DFT results

| crystal | space group | system | functional | remark | result |
|---|---|---|---|---|---|
| B<sub>7</sub>P<sub>2</sub>As<sub>3</sub>Sb<sub>2</sub> | R3m, #160 | - | CAM-B3LYP | - | calculated band-gap energy 3.79 eV |
| ScInN<sub>2</sub> | P-4m2, #115 | - | HSE | - | volume per atom 14.9 Å^3/atom |
| NbMoCo6 | P4/mmm | - | GGA-PBEsol | - | bulk elastic modulus 254 GPa |
| InGa<sub>3</sub>P<sub>3</sub>Sb | R3m, #160 | - | MACE-MPA-0 (machine-learned potential) | - | ΔH<sub>f</sub> -0.23 eV/atom |
| Cs2AgAuTe2 | P-6m2 | -1% uniaxial strain along [0001] | PET-OMat-S+D3(BJ) (machine-learned potential) | without LO-TO splitting | maximum zone-center phonon frequency (no LO-TO splitting) 141 1/cm |
| CuSnBi | P63mc | at 1 GPa | r²SCAN-L | - | calculated band-gap energy 0.00 eV |
| SrPdH<sub>4</sub> | Immm, #71 | - | GGA-PBEsol | - | static ε<sub>r</sub> 12.5 |
| MgYSn<sub>2</sub> | P4/mmm, #123 | +1.5% shear deformation between [001] and [110] | rMS-RPBEl | - | calculated band-gap energy 0.00 eV |
| BaCoIrO6 | P312 | - | PET-OMat-S (machine-learned potential) | - | shear sound speed (polycrystalline) 2.437 km/s; elastic-constant Debye temperature T<sub>D</sub> 332.8 K |
| Sr<sub>2</sub>CaO<sub>3</sub> | P-3m1, #164 | +1% equibiaxial strain in (0001) | rSCAN | - | volume per atom 16.2 Å^3/atom |
| TiTaMo2 | Pmmm | - | r²SCAN | - | volume per atom 16.3 Å^3/atom |
| LuSbO4 | Cmmm | - | r²SCAN | - | bulk elastic modulus 186 GPa |
| Ag<sub>2</sub>SCl<sub>6</sub> | C2/m, #12 | - | GGA-PBEsol | - | static ε<sub>r</sub> 17.6 |
| CsSbO2 | C2/c | on the lattice of RbSbO2 | HSE | - | calculated band-gap energy 3.38 eV |
| Ba<sub>2</sub>Sb | I4/mmm, #139 | - | rMGGAC | - | calculated band-gap energy 0.00 eV |
| Sn<sub>3</sub>C<sub>2</sub>Si<sub>3</sub> | P3m1, #156 | - | SCAN+rVV10 | - | density of states within about 0.2 eV of the Fermi energy 0.309 states/eV per atom |